Computed values

Sn-doped InGaZnO4 (R3m, 11.1% of Zn sites substituted, 1.4×10²¹ cm⁻³), crystal with Ga and Zn in separate layers, periodic array of neutral dopants, at the undoped r2SCAN lattice, no spin-orbit coupling
functional: r2SCAN meta-GGA
remark: not checked against measurements; its carriers just fill a band of the ordered array, and might be free in a random alloy
VBM shift upon doping, with host-core alignment: -0.157 eV
band-unfolding weight of the VBM state: 85 %
proportion of the VBM wavefunction residing on Sn: 0.2 %
shift of the conduction band minimum on doping, referenced to the host atomic cores: -0.320 eV
CBM spectral weight: 90 %
projection of the CBM state onto Sn: 7.6 %

α-quartz SiO2 in P3221, interstitial Ir, net spin 1 μB at charge +2 and 2 μB at charge +1, in a metastable form at charge +1
functional: r2SCAN meta-GGA
remark: a lower electronic state was found; from an extrapolated curve; such barriers missed their lab check, and real ones can be far lower
classical electron-capture energy barrier from the crossing of the configuration-coordinate curves, initial charge +2: 2.40 eV

supported Fe_2 cluster on a graphene sheet, lowest form found, unreacted with the surface
functional: rev-vdW-DF2
remark: the same calculation in r2SCAN+rVV10 missed its lab check
Eb = [n E_adatom/slab − E_cluster/slab − (n − 1) E_slab]/n: 0.86 eV
energy required to detach a single atom from the cluster onto the bare surface as an isolated adatom: 1.72 eV
E_form per atom (vs. bulk metal): 3.31 eV
Eb = (E_slab + n E_atom − E_cluster/slab)/n: 1.73 eV

Cl-terminated Ge(111), reaction H(g) + Cl* → HCl(g) (abstraction by a radical) at a surface Ge atom, 1.25 nm² cell
functional: HSE06-D3(BJ)//r²SCAN+rVV10
remark: r2SCAN+rVV10 missed its lab check on barriers
ΔE‡ (from the adsorbed state): 0.13 eV
saddle-point energy relative to the separated reactants: 0.11 eV
reverse barrier height with respect to the products in their adsorbed state: 1.16 eV
energetic span δE, max(Ej − Ei) with state j after state i, desorption included: 0.18 eV

HN(CH3)2 adsorbed on Si-terminated MnP-type RhSi(011) (axes b < a < c)
functional: r²SCAN+rVV10//rev-vdW-DF2
remark: the same calculation in rev-vdW-DF2 missed its lab check
energy of adsorption (negative = exothermic): -1.79 eV
energy of formation from CH4(g), NH3(g) and H2(g): 0.32 eV

gallium nitride (GaN), complex formed by a P atom occupying a N lattice site and interstitial H, charge -1, Cs symmetry, local vibrational mode: the 2nd highest of 3
functional: RPBE at r²SCAN's lattice
harmonic vibrational frequency: 1335 cm^-1

Si(100)-(2×1) with the dangling bond of every dimer atom saturated by one H, C atom (in C13H17HfO; bonded to H, 2 C and Hf; one of 8 alike) of the adsorbed product of the step Si-H* + Hf(MeCp)2Me(OMe) → Si-Hf(MeCp)2(OMe)* + CH4, coverage 0.85 per nm²
functional: r²SCAN on r²SCAN+rVV10 geometries
remark: the product may have lower forms
C Bader charge (ground state): -0.13 e
C Bader charge (core-hole state, incl. hole charge): -1.28 e
adsorbate Bader electron gain in the core-hole state (overstates charge transfer): 0.22
CLS_max − CLS_min for C 1s over like atoms (initial state): 0.31 eV

the reaction P2* → 2 P* on Si-terminated tetragonal MoSi2(112)
functional: harmonic transition-state theory on optB88-vdW//rev-vdW-DF2
remark: the same calculation in rev-vdW-DF2 missed its lab check on barriers; the surface itself rearranges
log10(kf/s⁻¹) at 200 °C: 8.6
log10(kf/s⁻¹) at 300 °C: 9.4
log10(kf/s⁻¹) at 400 °C: 9.9
log10 of the backward rate constant in site⁻¹ s⁻¹ at 300 °C and unit coverages: 7.2

Ru3Cu surface alloy on Ru(0001), confined to the top layer
functional: RPBE
remark: the added element's arrangement is assumed
work function: 4.71 eV

O at the Σ17 (530)[001] symmetric tilt boundary in bcc Mo, one solute atom per 0.87 nm²
functional: DFT (PBEsol)
remark: only its sign in r2SCAN was checked against measurements
solute-induced change in the work of separation per solute atom in the Rice-Wang model, solute staying where cleavage leaves it (negative = embrittling): -1.94 eV

a-InGaZnO4 (6.9 OH/nm²), C atom (in C6H17N2OZr; bonded to 2 H, N and C; one of 2 alike) of the adsorbed product of the step O-Zr(NEtMe)3* + H2O → O-Zr(NEtMe)2(OH)* + HNEtMe (earlier: Zr(NEtMe)4 binds at O-H and loses NEtMe as HNEtMe), coverage 0.86 per nm²
functional: r²SCAN ΔSCF on r²SCAN+rVV10 geometries
remark: not checked against measurements; one small patch, and a learned potential made the glass; the surface is metastable, as it has a lower form; the product may have lower forms
core-level C 1s binding-energy shift (relative to C bonded to 2 H, N and C in gaseous Zr(NEtMe)4): -0.25 eV
initial-state part of the C 1s shift (relative to C bonded to 2 H, N and C in gaseous Zr(NEtMe)4): 0.47 eV
final-state (screening) part of the C 1s shift (relative to C bonded to 2 H, N and C in gaseous Zr(NEtMe)4): -0.72 eV

hydroxylated m-HfO2(-111) with 2.3 terminal and 2.3 bridging OH groups per nm², band of the O-H stretch of OH bonded to two Hf (one mode per cell) at the reacting site after the step O-H* + HfBr4 → O-HfBr3* + HBr, 1.3 nm² cell
functional: r²SCAN+rVV10
remark: not checked against measurements; the product may have lower forms
IIR per cell (E ⊥ surface): 1.1 km/mol